DFT results

| crystal | theory | result |
|---|---|---|
| sample 1 of the junction between amorphous Ti0.50Si0.50 and the underlying Si with one B atom in an interstice of the film (site 3, coordination shell of 1 Ti and 3 Si) | HSE06+SOC | segregation energy from the bulk -0.963 eV; shift of the electron barrier -0.0328 eV |
| As hopping along Si⁰-Ge(for Si³⁺)-O at a Si(110)/SiO2 interface, model A (entry 1: Si-Si 2.33 Å, Si-O-Si 125°) with charge -1 | HSE06 (CP2K, on a learned potential's structure) | energy change in the hop -0.503 eV; migration barrier 0.304 eV |
| C diffusion hop along (NH)_O–Si⁴⁺–O in Si(110)/SiO2 interface model A at a strain of -2.0% (around site 19, ∠Si–O–Si = 139° and 147°) | PET-MAD (a learned potential) | formation energy relative to the atom in crystalline Si 3.50 eV; energy change in the hop 1.45 eV |
| oxygen on Lu(0001) | r2SCAN (our DFT code, four layers) | O adsorption energy at 1/4 ML -6.67 eV; change in work function at 1/4 ML 0.081 eV; upright O vibration at 1/4 ML 263 cm⁻¹ |
| oxygen adsorbed on +2%-strained Pt(111) after dosing 10 L O2 at 450 K | kinetic Monte Carlo on r2SCAN (our DFT code) | oxygen coverage 0.12 ML |
| sample 10 of the junction between amorphous Ti0.50Si0.50 and the underlying Si with one Ga atom in an interstice of the film (site 1, coordination shell of 2 Ti and 8 Si) | a tunnelling model on r2SCAN (VASP, relaxed) | log10 of the contact resistivity in Ω cm² -8.57 |
| Ga substituting for Ge in plane 5 (site 5, 3 Ge and 1 Si neighbors) at the a-Ti0.50(Si,Ge)0.50/Si0.5Ge0.5 interface, wide sample 3 | r2SCAN (VASP, relaxed, k points: 3) | segregation energy from the bulk -0.215 eV; shift of the electron barrier 0.330 eV; volume added by the dopant -0.838 Å³ |
| AlCl insertion into H3Si-OH | CCSD(T) (Psi4, basis: jun-cc-pV(T+d)Z) | binding energy of the complex 26.20 kJ/mol; insertion barrier 48.66 kJ/mol; reaction energy -116.95 kJ/mol |
| Σ13(320) boundary of Mo with S segregated to both interstitial position 1 and the spacious substitutional site | PET-MAD (a learned potential) | segregation energy per defect -1.83 eV; boundary energy 0.0500 J/m²; excess volume 0.788 Å |
| O hopping along O-Si⁴⁺-O at a Si(001)/SiO2 interface, model B (around 15: Si-O-Si 143° and 135°) at -1.5% strain with charge +1 | PET-MAD (a learned potential) | energy change in the hop 0.524 eV; migration barrier 0.524 eV |
| B hopping along Si³⁺-O-Si³⁺ at a Si(001)/SiO2 interface, model B (across 6: Si-O-Si 137°) | PET-MAD (a learned potential) | energy change in the hop -0.515 eV; migration barrier 0.575 eV |
| Ru (11-24) grain boundary with S at interstitial site 1 | PET-MAD (a learned potential) | segregation energy per defect -1.82 eV; excess volume 0.565 Å |